slab of GaN(0001) passivated with OH on ¾ of its uppermost Ga atoms and H$_{2}$O on the remaining ¼, etch step *Ga + *OH + HCl(g) + H2O(g) → *Ga-Cl + H2O(g) + H2O(g) (HCl turning OH into H2O, with H2O as the proton's relay), 1.05 nm² supercell
functional: RPBE//r2SCAN+rVV10
remark: not checked against measurements; a barrierless path may exist; a higher saddle may lie on the way; the polar slab has an unscreened field; the saddle may be that of another motion; the surface is metastable, as it has a lower form
overall activation barrier including product desorption (maximum energy increase from any state to a subsequent one): 0.85 eV

hafnium dioxide (HfO$_{2}$) (Pca2$_{1}$, no. 29), $\mathrm{C_{O}}$-$\mathrm{Zr_{Hf}}$ complex, charge +1, at a 4-fold site of O, C1 symmetry, local vibrational mode: the only one, mainly a stretch of O-C
functional: r²SCAN
remark: its lab check passed, but had no case like this
harmonic vibrational frequency: 927 cm^-1
ω$_{harm}$ (¹²C → ¹³C at the defect's C): 905 cm^-1
harmonic frequency ω with an O atom 1.45 Å away from the defect's C labeled as ¹⁸O instead of ¹⁶O: 909 cm^-1

intact Si–O bond close to the interface of SiO$_{2}$ on Si$_{0.5}$Ge$_{0.5}$(001) strained to the Si lattice, 0.8 Å into the amorphous SiO2 from interface 1, total charge 0, reaction: among the atoms of Si-O + H2O, a step that breaks O-H and forms Si-O, Si-O and O-H
functional: r2SCAN+rVV10 + transition-state theory with a kT/h prefactor
remark: one path at one site in one model; a more direct path may be much lower; not checked against measurements
log10(k$_{f}$/s⁻¹) with zero-point energy correction at 125 °C: -13.6
log10(k$_{f}$/s⁻¹) with zero-point energy correction at 400 °C: -2.5
base-10 logarithm of the reverse rate constant (s⁻¹) including zero-point energy at 125 °C: 3.1
base-10 logarithm of the reverse rate constant (s⁻¹) including zero-point energy at 400 °C: 7.4

gas-phase ion-pair formation e⁻ + Fe(CO)3(py) → Fe(CO)2(py)⁻ + CO⁺ + e⁻, py: pyridine
functional: PBE0-D3(BJ)//ωB97X-D3(BJ)
remark: not checked against measurements; a ground state's spin is unsure
E$_{th}$ (thermochemical, 0 K): 14.43 eV

single aluminum adatom at an A-type step, with its square microfacet, on Mg(0001)
functional: RPBE
remark: the same calculation in r2SCAN+rVV10 missed its lab check on barriers; the adatom is metastable, as it's lower once it enters or rearranges the surface
energy barrier for adatom hops across the upper terrace: 0.070 eV
E$_{d}$ for hopping along the lower side of the step edge: 0.462 eV
interlayer hopping barrier E$_{a}$, upper step edge → lower terrace: 0.324 eV
Ehrlich–Schwoebel barrier for hopping (step-descent saddle energy minus terrace saddle energy): 0.254 eV
E$_{ex}$ for descent of the step (from the upper edge): 0.091 eV
Ehrlich–Schwoebel barrier for exchange (step-descent saddle energy minus terrace saddle energy): 0.022 eV

zirconium (Zr) (P6$_{3}$/mmc, no. 194), pure shear stress on the (0001) plane in the [2-1-10] direction
functional: r²SCAN
smallest zirconium–zirconium separation at maximum stress between atoms that were neighbours at zero strain: 3.02 angstrom
max. Zr-Zr interatomic distance at max. stress (zero-strain neighbor list): 3.47 angstrom

Cl_N substitution in the TiN(001)/amorphous HfO$_{2}$/TiN(001) sandwich, outermost electrode layer at interface 1, site coordinated by 5 Ti, 8.6×10¹³ cm⁻²
functional: GGA-PBEsol
remark: one site in one model; not checked against measurements
defect formation energy for electrons exchanged with the electrode Fermi level, with respect to Cl$_{2}$ and N$_{2}$ molecules: 1.33 eV

short-circuited Ir(111)/Hf$_{0.5}$Zr$_{0.5}$O$_{2}$(111)/Ir(111) capacitor with the film in the ferroelectric Pca2_1 phase, 6 cation planes thick, ordered alloy, fcc Ir strained to fit the film, abrupt single-domain model, polarization counted from cubic fluorite, with 1 O added for each outermost cation at its top interface, polarized toward the top interface
functional: TASK on r2SCAN+rVV10 geometries
remark: not checked against measurements
top-interface n-type SBH change from its stoichiometric value: 1.02 eV

Cl-covered GaAs(110) at a coverage of 3.0 Cl atoms/nm², starting from the clean surface, 1.35 nm² supercell
functional: r2SCAN+rVV10
remark: a rebuilt layer, which a real surface needn't reach; from a provisional projection
average ICOHP of the intact Ga–As back bonds before surface modification (lifted surface Ga bonded to 2 added Cl): -5.55 eV
mean ICOHP per surviving Ga–As back bond on the modified surface (lifted surface Ga bonded to 2 of the added Cl atoms): -4.92 eV

α-aluminium oxide, $\mathrm{F_{O}}$-$\mathrm{Zn_{Al}}$ complex, charge -1, spin 1/2, about C1 symmetry, nucleus: Al with 6 O at 1.85 to 1.98 Å, 4.71 Å from the atom with the most spin
functional: DD-PBE0 on HSE06 geometries
remark: this charge is never the stable one
²⁷Al C$_{Q}$: 2.18 MHz
spin density integrated over the atom's Voronoi cell: 0.009 electrons

hexagonal La2O3 (P-3m1), Hf on La's site next to Y on La's site, charge 0, spin 1/2, about C1 symmetry, nucleus: La with 7 O at 2.37 to 3.11 Å, 3.62 Å from the atom with the most spin
functional: r2SCAN on HSE06 geometries
spin density integrated over the atom's Voronoi cell: 0.131 electrons

amorphous In-Ga-Zn oxide (In:Ga:Zn = 2:3:1), In atom (neighbours O at 2.14, 2.16, 2.19, 2.24, 2.29 and 2.56 Å; nearest metal Ga at 2.91 Å), defect-free, quenched sample 5
functional: r2SCAN ΔSCF
remark: not checked against measurements; a learned potential made the glass
XPS chemical shift ΔE$_{b}$ of the In 3d level relative to its mean in the defect-free film: 0.09 eV

the reaction Ni(tmeda)Cl2* + Al(CH3)3* → Ni(tmeda)Cl* + Al(CH3)3Cl* on Al-terminated NiAl(100), tmeda: tetramethylethylenediamine
functional: harmonic transition-state theory on rev-vdW-DF2
remark: this method missed its lab check on barriers; a bond is so stretched that an adsorbate may be little more than its pieces; the barrier may be far too high, as the path may not begin at the reactant's lowest pose; only an estimate, as no saddle converged
log₁₀(k_−1/s⁻¹), reverse step, per site with θ = 1 for each reacting adsorbate, T = 300 °C: 10.2

4H-silicon carbide (P6$_{3}$mc, no. 186), $\mathrm{Mg_{Si}}$-$\mathrm{Sc_{Si}}$ complex, 4H polytype, charge -1, spin 1, on the hexagonal site of Si and the quasi-cubic site of Si, about C1 symmetry, nucleus: C with 2 Si at 1.80 to 1.81 Å, 1 Mg at 2.09 Å and 1 Sc at 2.10 Å, with the most spin
functional: HSE
remark: the ground state is unsure
A$_{iso}$(¹³C): 23.7 MHz
b(¹³C) (where A∥ = a + 2b): 27.5 MHz
spin density integrated over the atom's Voronoi cell: 0.604 electrons
s contribution to the site's PAW-sphere spin magnetisation: 0.017 electrons
N$_{p}$↑ − N$_{p}$↓ in the atom's PAW sphere: 0.317 electrons

initially bare NbN(100), after adsorbing 10.3 H per nm², 0.78 nm² cell
functional: r2SCAN+rVV10
remark: a rebuilt layer, which a real surface needn't reach; from a provisional projection
pre-modification mean ICOHP of the back bonds to N that survive, at surface Nb that becomes bonded to 1 added H: -3.64 eV
mean ICOHP per intact Nb–N back bond in the modified surface, surface Nb carrying 1 added H: -3.51 eV

amorphous In-Ga oxide (In:Ga = 1:5), Ga atom (with a share of the trapped electrons; neighbours O at 1.94, 1.99 and 2.13 Å; nearest metal Ga at 2.92 Å; 1.89 Å from the defect) at an O vacancy (charge 0; the missing O was bonded to 3 Ga; nearest metals Ga at 1.9 Å, Ga at 2.2 Å, Ga at 2.4 Å, Ga at 2.6 Å and Ga at 3.9 Å)
functional: r2SCAN ΔSCF
remark: not checked against measurements; a learned potential made the glass
XPS chemical shift ΔE$_{b}$ of the Ga 2p level relative to its mean in the defect-free film: -1.31 eV

gaseous Ni(dmap)2, name: bis(1-dimethylamino-2-propoxo)nickel
functional: binary-encounter-Bethe (BEB) theory on G0W0 levels//ωB97X-D3(BJ)
remark: not checked against measurements
Maxwellian EII rate coefficient at kT_e = 2 eV: 1.4e-15 m³/s
Maxwellian EII rate coefficient at kT_e = 3 eV: 9.5e-15 m³/s
Maxwellian EII rate coefficient at kT_e = 5 eV: 5.6e-14 m³/s
Maxwellian EII rate coefficient at kT_e = 10 eV: 2.9e-13 m³/s

dissociation step *Rh(CH$_{2}$CHCH$_{2}$)(CO)$_{2}$ → *Rh(CH$_{2}$CHCH$_{2}$)(CO) + *CO on H/Rh(211) with 11.2 H atoms per nm² already on the surface, supercell area of 1.07 nm²
functional: RPBE//rev-vdW-DF2
remark: it binds differently on the clean surface
transition-state destabilisation relative to the clean surface, both energies referenced to the gas (positive = less stable): 1.31 eV

amorphous SiO2 on amorphous InGaZnO4, Si atom (bonded to 4 O at 1.61 to 1.67 Å; 4.1 Å from the defect's centre; 1.2 Å into the amorphous SiO2 from the interface) at an O vacancy with added N (charge +5; 0.9 Å into the amorphous InGaZnO4 from the interface) in a stack
functional: PBEsol ΔSCF on HSE06 geometries
remark: atoms' shifts narrowly missed their lab check; one small model of the interface; includes a wider rearrangement of the stack; an unsure alignment; atoms move off their sites; the frozen core made Si's shifts 12% too large in test molecules
Si 2p BE shift (reference: mean peak position inside the amorphous SiO$_{2}$, defect absent): 0.67 eV
Si 2p binding energy shift due to initial-state effects, relative to the line averaged over the interior of the amorphous SiO$_{2}$ before the defect is introduced: 1.10 eV
final-state term in ΔE$_{B}$(Si 2p), taking the interior mean of the defect-free amorphous SiO$_{2}$ as zero: -0.43 eV

ZrO$_{2}$(-111) (monoclinic, fluorinated surface, 18.0 F/nm²), reaction Zr(CH3COO)2* + F* + CH3COOH(g) → Zr(CH3COO)3* + HF(g) at a top Zr atom (originally bonded to 6 F; already out on the surface, 6.4 Å from its lattice site), 1.33 nm² cell of a rebuilt version of the surface
functional: ωB97M-V//r2SCAN+rVV10
remark: not checked against measurements; includes a rearrangement of the surface; the surface has many rebuilt forms, and lower ones may exist; the surface is metastable, as it has a lower form
energy of reaction for ligand uptake: -0.60 eV

SiO$_{2}$(101) (α-cristobalite, 4.9 single silanols/nm²), band of the Mo-N stretch of N bonded to two C and Mo (3 modes per cell) at the reacting site after the step O-H* + Mo(NMe2)4 → O-Mo(NMe2)3* + HNMe2, 1.6 nm² surface cell
functional: GGA-PBEsol
remark: not checked against measurements; the product may have lower forms; less sure, as it couples to atoms that were held
infrared intensity per cell for polarization perpendicular to the surface: 14 km/mol

adatom-reconstructed clean Si(111)-2×2, reaction Si(SiH3)4(g) → Si(SiH3)3* + SiH3* (dissociative adsorption; Si(SiH3)3 goes to the Si adatom and SiH3 to the Si rest atom) at an adatom and the nearest rest atom (bare Si and bare Si), 1.54 nm² supercell
functional: r2SCAN+rVV10
Si-Si distance at the transition state (a bond that the reaction forms, shorter of two): 2.67 Å
Si-Si distance at the transition state (a bond that the reaction forms, longer of two): 3.06 Å
d(Si–Si) at the TS (bond cleaved): 2.45 angstrom
lower bound on the imaginary frequency of the transition state: 69 cm^-1

amorphous phase of In-Ga-Zn-O with 1:4:1 cation stoichiometry, O atom (bonded to 1 In, 1 Ga and 2 Zn; 3.96 Å from the defect) at an O vacancy holding one H (charge +1; as H on metal; the missing O was bonded to 1 In, 1 Ga and 1 Zn; nearest metals Ga at 1.9 Å, In at 2.1 Å, Zn at 2.2 Å, Ga at 3.5 Å and Zn at 3.6 Å)
functional: r²SCAN
remark: such values missed their lab check; a learned potential made the glass
C_Q(¹⁷O): -1.97 MHz
asymmetry η$_{Q}$ of the quadrupole coupling tensor: 0.62

surface reaction Ru(CO)$_{4}$(ads) → Ru(CO)$_{3}$(ads) + CO(ads) on NH-covered Ru(0001) (7.9 NH per nm²), supercell area of 1.02 nm²
functional: harmonic transition-state theory on optB88-vdW//rev-vdW-DF2
remark: the same calculation in rev-vdW-DF2 missed its lab check on clean surfaces' barriers; a ligand is bound by another atom than usual; the layer rearranges into a higher form than its reference, and a lower one may exist; may be too fast, as any rise to the separated fragments isn't counted
log10 of the forward rate coefficient in s⁻¹ at 200 °C: 13.0
log10 of the forward rate coefficient in s⁻¹ at 300 °C: 13.1
log10 of the forward rate coefficient in s⁻¹ at 400 °C: 13.1

AlSb (F-43m) with S on 6.25% of the Sb sites (1.1×10²¹ cm⁻³), periodic array of neutral dopants, at the undoped r2SCAN+rVV10 lattice, no spin-orbit coupling
functional: LAK on r2SCAN geometries
remark: not checked against measurements; its carriers are neither clearly free nor bound
total moment μ$_{tot}$ per dopant: 0.32 Bohr magnetons
S local moment: 0.01 Bohr magnetons
spin magnetic moment on the atoms coordinating S: 0.06 Bohr magnetons

gaseous AlCpCl2, name: dichloro(cyclopentadienyl)aluminium
functional: binary-encounter-Bethe (BEB) theory on G0W0 levels//ωB97X-D3(BJ)
remark: not checked against measurements
total cross section for ionization by electron impact at 10 eV: 0.0578 Å²
total cross section for ionization by electron impact at 12 eV: 0.829 Å²
total cross section for ionization by electron impact at 15 eV: 3.38 Å²
total cross section for ionization by electron impact at 20 eV: 8.23 Å²
total cross section for ionization by electron impact at 30 eV: 15.0 Å²
total cross section for ionization by electron impact at 50 eV: 20.2 Å²

initially bare TiN(100), after 11.2 exchanges per nm² of N for 2 O, one impact of a neutral 25 eV Ar atom, incident along the normal, aimed at a point 0.1 Å from the highest Ti atom, on a line that passes 0.10 Å from Ti at the top and 1.69 Å from O 0.4 Å above the top, slab at 0 K, at the moment of the greatest force on the projectile
functional: r2SCAN+rVV10 on r2SCAN geometries
remark: not checked against measurements; one trajectory, not a mean
potential energy change ΔE$_{pot}$ from the resting slab and far-off projectile: 15.65 eV

perovskite-phase CaTiO$_{3}$ with 1 scandium substituted for titanium and 1 hydrogen interstitial for every 8 formula units, most favorable arrangement found, cell and ions relaxed, space group P1, referred to pseudo-cubic axes a ≤ b ≤ c
functional: PBEsol on r2SCAN+rVV10 geometries
remark: not checked against measurements
mean H Born charge Z* parallel to a: 1.26 e
average Z*$_{bb}$(H): 0.35 e
mean Z*$_{cc}$(H): 0.33 e

Si-C bond breaking in SiF$_{3}$-CH=CH$_{2}$ by OH⁻ in aqueous solution, modelling a low-k film as deposited or plasma-exposed, with 3 extra explicit water molecules and 1 M etchant, via an associative route
functional: ωB97M-V/SMD//B3LYP-D4
remark: this method missed its lab check; no saddle was found, so a constrained structure stands in for it; in ωB97M-V/SMD it lies below a neighboring minimum, so is no barrier from that side
activation free energy ΔG‡ from the isolated reactants to TS1 at 25 °C (H transfer with formation of the Si-O bond): 32.7 kJ mol⁻¹

polar orthorhombic (Pca21) ZrO2 with Se on 3.12% of the anion sites, stress-free, Zr32O62Se2 cell
functional: GGA-PBEsol
average clamped static dielectric constant: 29.2
clamped static relative permittivity along a (long axis): 24.8
static dielectric tensor component ε$_{22}$ at constant strain: 29.9
κ along the polar axis c (static, fixed strain): 32.8

gas-phase reaction IrCl3 + HCOOH → Ir(HCOO)Cl2 + HCl
functional: ωB97X-D3(BJ)
length of the reacting Ir–Cl bond in the first reactant: 2.18 angstrom
Mayer's bond order for the reacting iridium-chlorine bond in the first-listed reactant: 1.14
Hirshfeld charge of Ir in the first reactant: 0.28 e
reacting H-O bond distance in reactant 2: 0.97 angstrom
Mayer bond order in reactant 2 of the H–O bond involved in the reaction: 0.95

adsorbate-free MgO(100), ordered monolayer of the thiol C6H6S (R-SH → RS* + H*, R = phenyl, H* on a surface anion), coverage 4.55 molecules nm⁻², 2 per surface cell
functional: optB88-vdW on rev-vdW-DF2 geometries
remark: this kind of calculation missed its lab check; such changes were mostly too negative; protons moved, so the layer isn't quite the equation's product
ΔΦ (vacuum level shift, no band bending): 0.49 eV